First-principles data

Q: What does vdW-DF-cx give for Ag substituting for Ge in GeHfO3 (R3m) (1 in 7)?
A: The total spin moment per cell is 1 μ_B and the largest single-site spin moment (m_max) is 0.125 μ_B.